1. orthorhombic La2MgN3 [Immm]: PBEsol lowest optical phonon at the zone centre (negative if imaginary) -169.8 cm⁻¹
2. ZnLuAlS4 [I-4]: PBEsol (remark: without LO-TO splitting) top optical phonon 472 cm⁻¹
3. monoclinic AsBaSn [P21/m]: LDA calculated band gap 0.00 eV
4. rhombohedral CdCl6Sn [R-3]: PBEsol shear modulus (Hill average) 14.84 GPa, Young's modulus (Hill average) 37.52 GPa, elastic constant C11 40.99 GPa, elastic constant C12 12.46 GPa, elastic constant C13 20.65 GPa
5. orthorhombic AgGePd2Si2Y3 [Amm2], +1% strain applied along the [100] axis: LAK density of states within about 0.2 eV of the Fermi level 0.531 states/eV per atom
6. orthorhombic zinc metastannate (ZnSnO3) [Amm2]: SOGGA (remark: doubtful) hole mass (harmonic mean over directions) 1.411 m_e
7. hexagonal Pb3Ti5 [P63/mcm]: r2SCAN lattice constant a 8.172 Å, lattice constant c 5.527 Å, density 8.946 g/cm³, mean distance to the nearest neighbour 2.780 Å, shortest distance from Pb to its first shell of neighbours 2.785 Å, longest distance from Pb to its first shell of neighbours 3.299 Å
8. Ag3Cl5 [C2/m], +3% uniaxial strain along [010]: vdW-DF2 volume 27.2 Å³ per atom
9. hexagonal MgPtZr [P-62m]: PBEsol volume 18.5 Å³ per atom
10. hexagonal STi2 [P63/mmc], with the lattice vectors of Hf2S: WC calculated band gap 0.00 eV [measured: unstrained STi2 (Pnnm): band gap = 0 eV (metallic, no gap)]
11. tetragonal CClN [I4mm], at 4.5 GPa: rVV10 (remark: doubtful: two programs disagree under rVV10) mean electron mass 1.08 electron masses
12. oldhamite (calcium sulfide): HSE06 calculated band gap 3.43 eV [measured: band gap = 4.4 eV (indirect)]
13. orthorhombic Cu2GeTe4Zn [Aem2]: BLYP (remark: doubtful: it includes the strain energy of another functional's geometry) energy of formation -0.09 eV per atom
14. tetragonal CoP2U [P4/nmm]: PET-OMat-S (machine-learned potential) volume 15.7 Å³ per atom
15. orthorhombic Cd2Hg2MgTe5 [Imm2], +1.5% equibiaxial strain in (001): HSE06 lattice constant a 4.703 Å, lattice constant b 4.703 Å, lattice constant c 31.96 Å, density 6.052 g/cm³, mean distance to the nearest neighbour 2.838 Å, shortest distance from Mg to its first shell of neighbours 2.807 Å
16. trigonal Cd3Mg3Se4Te2 [P3m1]: AM05 calculated band gap 0.69 eV